First-principles data

HISS run on F on O's site in amorphous InGaZnO4, at an O site originally bonded to In at 2.05 Å, In at 2.06 Å, In at 2.12 Å (remark: a learned potential made the glass; not checked against measurements; one site in one model) finished: ΔE_rxn of O vacancy filling (½F₂ reference, charge 0 → +1, E_F = E_C, negative when favored) = -4.17 eV, ΔE_rxn of O vacancy filling (½F₂ reference, charge +2 → +1, E_F = E_C, negative when favored) = -4.42 eV
transition-state theory on ωB97M-V//r²SCAN+rVV10 run on pristine amorphous Al₂O₃, reaction SiMe3(NMe2) → SiC4H12N* + CH3* (SiMe3(NMe2) = (dimethylamino)trimethylsilane), at a gas pressure of 10 Pa, in a 1.11 nm² simulation cell (remark: r2SCAN+rVV10 missed its lab check on sticking probabilities; one patch of a glass that a learned potential made; with estimated vibrations) finished: log10 of the net rate per site in s⁻¹ at 150 °C, ignoring competing reactions = 0.8, log10 of the net rate per site in s⁻¹ at 250 °C, ignoring competing reactions = 2.9, log10 of the net rate per site in s⁻¹ at 350 °C, ignoring competing reactions = 3.9, log10 of the net rate per site in s⁻¹ at 450 °C, ignoring competing reactions = 3.3
B3LYP-D4/C-PCM run on first transition state in the aqueous cleavage of the Si-C bond of SiF3-CH(SiH3)2 (a cluster model of SiC or SiCO) by acid hydrolysis with H3O⁺, 3 further explicit waters, etchant at 1 mol/L, associative path; at this point: Si-O forms and 2 H transfers finished: Si–C distance to the leaving group = 1.862 Å, imaginary-mode frequency ν_i (magnitude) = 352 cm-1, interatomic distance r(Si-O) for the developing bond = 1.902 Å, ∠(incoming group···central atom–leaving group) = 90 degrees
a mean-field microkinetic model on optB88-vdW//rev-vdW-DF2 (worse than guessing on published processes) run on thermal ALD of CuAl2 on Al-terminated θ-CuAl2(001) from Cu(P(CH3)3)(acac), then AlCl3, then H2, doses: 10 Pa for 2 s then 100 Pa for 10 s then 100 Pa for 10 s, with 5 s purges, acac: acetylacetonate (remark: this model missed its lab check; the precursor already loosens a ligand as it lands; the model has no sink for the precursor's carbon, so any that stays limits growth; saturation is unsure, as dense layers rebuild the surface; no growth of CuAl2, with solid Al2O3 favoured; that may be false, as this functional puts deposition too far uphill) finished: net Al atom uptake per ALD cycle at 100 °C = 0.00 atoms/nm², net Cu atom uptake per ALD cycle at 100 °C = 0.00 atoms/nm²
r²SCAN+rVV10 run on CoAl(001)/KNbO₃(001)/CoAl(001) capacitor (P4mm film, Co-terminated electrodes) under short-circuit boundary conditions, thickness 17 cation planes, terminated by KO, CoAl in the CsCl structure strained to match the ferroelectric, abrupt junctions, single-domain state (remark: the same calculation in HSE06 missed its lab check; sensitive to spin; carriers spilled into the film in r2SCAN+rVV10, so barriers and fields reflect a pinned band edge, not the interface) finished: Φ_n (P pointing away from the interface) = 0.68 eV, φ_Bn at the interface where P points from the film into the electrode = -0.08 eV, depth of the valence-band maximum below the electrode Fermi level (P away from the interface) = 1.29 eV, p-type SBH (polarization into the interface) = 2.06 eV
r²SCAN+rVV10 run on Mo(CO)₆ on the 0.25 ML fcc-O (2×2) precovered Ir(111) surface, adsorbed as the whole molecule, 0.98 per square nanometre (remark: partly dissociated, with a bond stretched by over 18%; at best metastable, as a reacted form is lower in r2SCAN+rVV10; a bond of the surface opens) finished: deformation energy of the substrate = 3.24 eV, ΔE_def of the adsorbate = 2.32 eV, adsorbate-surface interaction energy relative to the deformed fragments = -7.51 eV, non-local van der Waals contribution to the adsorption energy = -0.74 eV
ωB97M-V//r²SCAN+rVV10 run on fluorinated monoclinic HfO2(-111), with 18.3 F per nm², etch step *HfF4 + *O + HF(g) + H2O(g) → *HfF4-F + *O-H + H2O(g) (HF splitting its H-F bond over HfF4 and O, with H2O as the proton's relay), at a site where one Hf atom starts bonded to O at 1.96, O at 1.98, O at 2.22, F at 2.01, F at 2.05, F at 2.14, F at 2.34 Å, 1.31 nm² cell (remark: not checked against measurements; other bonds change too; the surface is metastable, as it has a lower form) finished: net reaction energy including product desorption, relative to the separated reactants = 0.61 eV, lowest reaction energy found among the sites, separated reactants to separated products = -0.02 eV
PBEsol (partly with r²SCAN force constants) + T-matrix and Boltzmann transport run on C in #227, Cd_C, q = -2, defect density 1×10²⁰ cm⁻³, without phonon-carrier scattering (remark: the same calculation in r2SCAN missed its lab check on dopants that give free carriers; from a small supercell, whose images affect the defect strongly) finished: decrease in the lattice contribution to the thermal conductivity at 300 K = 80 %, extra thermal resistivity at T = 300 K = 1.7 m K/kW